Calculated properties

aqueous cleavage of the Si-O bond of SiF2-O in the ring SiF2O(SiH2O)3 (a cluster model of SiO2) by H3PO4, 3 additional explicit water molecules, 1 M etchant, associative pathway, not the lowest path found
functional: r²SCAN-D4/SMD//B3LYP-D4
remark: this method missed its lab check
effective activation Gibbs energy at 25 °C (maximum rise above the lowest preceding minimum, reactants included): 50.2 kJ mol⁻¹

the aqueous oxidation of the Si-H bond of SiH-H on an edge of a ten-atom cage cut from silicon and capped with H, as on a (100) face (a cluster model of silicon) by H2O2 with F⁻, 3 further explicit waters, etchant at 1 mol/L, its parts already together, multistep oxidation
functional: ωB97M-V/C-PCM//B3LYP-D4
remark: this method missed its lab check
effective activation Gibbs energy at 25 °C (maximum rise above the lowest preceding minimum, reactants included): 122.5 kJ mol⁻¹
log10 of the pseudo-first-order Eyring rate constant per bond in s⁻¹ at 25 °C and 1 mol/L preassociated etchant: -8.7

interstitial H near the interfaces of the Si(001)/SiO2/HfO2 stack, in amorphous HfO2, 2.0 Å away from interface 3, the second interface between SiO2 and HfO2, in charge state +1 bonded to 1 O, in charge state -1 to 2 Hf
functional: HSE06
remark: one site in one model; shallow levels aren't counted; its depth differs with its charge
energetically favored charge state with EF at the VBM of silicon: 1 e
stable charge state at the Si CBM: -1 e

gaseous PH2(NEtMe), name: (ethylmethylamino)phosphine
functional: binary-encounter-Bethe (BEB) theory on G0W0 levels//ωB97X-D3(BJ)
remark: not checked against measurements
electron energy at the ionization cross section maximum: 70 eV

gaseous GaCl2(NH2), name: amidodichlorogallium
functional: G0W0@ωB97X-D3(BJ)//ωB97X-D3(BJ)
remark: not checked against measurements
vertical ionization energy from occupied level 14 (counted from the HOMO, degenerate levels as one): 28.1 eV

anatase TiO2 co-doped with 1 In substituting for Ti and 1 interstitial Li per 16 formula units, minimum-energy configuration among those examined, no residual stress, sp. gr. P1, anatase parent-cell axes (a ≤ b), monodomain at constant strain and 0 K
functional: GGA-PBEsol
remark: the same calculation in r2SCAN+rVV10 missed its lab check; functionals disagree over twofold along one direction; functionals give different space groups; the cell is polar, so this may be a frozen ferroelectric's response
isotropic average of the static dielectric tensor: 63.7
total (electronic + ionic) dielectric constant along a: 69.1
static permittivity εb: 93.7
zero-frequency relative permittivity for E ∥ c: 28.3

the gas-phase dissociative ionization e⁻ + Mn(CF3)(CO)5 → Mn(CF3)(CO)4 + CO⁺ + 2 e⁻
functional: ωB97M-V//ωB97X-D3(BJ)
remark: not checked against measurements
Eth (thermochemical, 0 K): 15.61 eV

gas-phase dissociative ionization e⁻ + CH2NMe2 → NMe2⁺ (rearranged) + CH2 + 2 e⁻, parent molecule: dimethylaminomethyl radical
functional: ωB97M-V//ωB97X-D3(BJ)
remark: not checked against measurements
Eth (thermochemical, 0 K): 9.89 eV

baddeleyite (O2Zr), Sc-for-Zr substitution next to a Sc-for-Zr substitution (Sc_Zr–Sc_Zr), q = 0
functional: r²SCAN
Bader partial charge q on one oxygen atom lying 0.6 Å from the defect center: -0.70 e
Bader partial charge q on one oxygen atom lying 1.8 Å from the defect center: -0.76 e
Bader partial charge q on one oxygen atom lying 2.4 Å from the defect center: -1.30 e
Bader partial charge q on one oxygen atom lying 2.5 Å from the defect center: -1.34 e
Bader partial charge q on one oxygen atom lying 2.8 Å from the defect center: -1.37 e
Bader partial charge q on one oxygen atom lying 2.9 Å from the defect center: -1.31 e

hexagonal La2O3, Sc-for-La substitution (Sc_La), charge +1, spin 1/2, about Cs symmetry, nucleus: La with 7 O at 2.33 to 2.71 Å, 5.25 Å from the atom with the most spin, mean of 2 alike
functional: DD-PBE0 on HSE06 geometries
remark: the isotropic part lacks core polarization
¹³⁹La isotropic hyperfine coupling constant: 2.23 MHz
lanthanum-139 axial hyperfine parameter b (with A∥ = a + 2b): 1.00 MHz

Si3H8* dissociation into SiH3SiHSiH3* and H* on Si-terminated NbSi2(10-12) with 5.2 preadsorbed I atoms per nm², surface cell area 1.53 nm²
functional: harmonic transition-state theory on optB88-vdW//rev-vdW-DF2
remark: the same calculation in rev-vdW-DF2 missed its lab check on clean surfaces' barriers; the layer rearranges into a higher form than its reference, and a lower one may exist; any barrier to entering the layer is left out
log10 of the reactive uptake coefficient at 300 °C, excluding site blocking by the layer: -3.8

monoclinic (P21/c) ZrO2 with Pr on 12.5% of the cation sites and compensating vacancies on 3.12% of the O sites, stress-free, one quasi-random Zr28Pr4O62 cell
functional: r²SCAN+rVV10
Born effective charge Z* of Pr (average): 4.16 e
Born effective charge Z* of Zr (average): 5.25 e
Born effective charge Z* of O (average): -2.64 e